Simulation summary

At the SCAN level, Al4Sb2AsP (space group P-42m) (remark: doubtful: it includes the strain energy of another functional's geometry) shows a mixing energy relative to Al4Sb3P and Al4As3P in the P-43m structure of 21.51 meV atom⁻¹.